Simulation summary

Q: What does r2SCAN give for Ti2Ru3Al in P4/mmm?
A: The density of states within about 0.2 eV of the Fermi level is 0.409 states/eV per atom, the Drude plasma energy (mean over directions) is 4.959 eV, the Drude plasma energy (in the basal plane) is 5.037 eV, the Drude plasma energy (along c) is 4.799 eV, the resistivity times mean free path, ρλ (mean over directions) is 12.46 10⁻¹⁶ Ω m² and the resistivity times mean free path, ρλ (in the basal plane) is 14.16 10⁻¹⁶ Ω m².

Q: What does PET-MAD-S 1.6 (machine-learned potential) give for Cs4AgAuPAs in Cm?
A: The formation energy is -0.53 eV per atom.

Task: estimate the PBEsol result for Mg2LaTaO6 in C2/m.
Answer: shear modulus (Hill average) 42.65 GPa, Young's modulus (Hill average) 115.7 GPa, Poisson's ratio (Hill average) 0.356, longitudinal speed of sound in a polycrystal 5.753 km/s and transverse speed of sound in a polycrystal 2.718 km/s

Q: What does DD-r2SCANH give for MgZn3Se2Te2 in Cm?
A: The calculated smallest direct gap is 2.274 eV.

Q: What does SevenNet-0 (machine-learned potential) give for Cr3Co6In2Ga in Immm?
A: The formation energy is 0.05 eV per atom.

Q: What does r2SCAN give for LuAgSSe in R-3m (under biaxial strain of -1.5% in the (11-20) plane)?
A: The volume is 22.3 Å³ per atom.

Task: estimate the HSE06 result for V6RuMo in P4/mmm.
Answer: calculated band gap 0.00 eV

Task: estimate the PBEsol result for BaSrAgZn in R3m (remark: without LO-TO splitting).
Answer: highest zone-center phonon frequency 157 cm⁻¹

Q: What does PET-MAD-S 1.6 (machine-learned potential) give for LuMoN3 in Ama2?
A: The shear modulus (Hill average) is 63.78 GPa, the Young's modulus (Hill average) is 165.0 GPa, the Poisson's ratio (Hill average) is 0.294, the longitudinal speed of sound in a polycrystal is 5.439 km/s, the transverse speed of sound in a polycrystal is 2.939 km/s and the elastic Debye temperature is 404.5 K.

Task: estimate the HSE06 result for CaLaZn3In in P3m1.
Answer: volume 24.5 Å³ per atom

Task: estimate the r2SCAN+rVV10 result for MgPb4S4Se in C2/m.
Answer: volume 25.1 Å³ per atom

Task: estimate the SCAN result for Cu2ZnSiSe2Te2 in Fmm2.
Answer: mean electron effective mass 0.23 electron masses

Task: estimate the LDA (VWN) result for Au7Sn in Fm-3m (on the lattice of Pt7Sn).
Answer: density of states within about 0.2 eV of the Fermi level 0.292 states/eV per atom

Q: What does r2SCAN+D3(BJ) give for ordered Zr1.5Ti1.5Te2 in Amm2 (uniaxial strain ε = -1% along [100])?
A: The lowest optical phonon at the zone centre (negative if imaginary) is 64.08 cm⁻¹.

Q: What does r2SCAN+D3(BJ) give for ZrSSe in P3m1?
A: The volume is 24.1 Å³ per atom.

Q: What does PBEsol give for Lu2InS in R-3m?
A: The elastic Debye temperature is 251.0 K.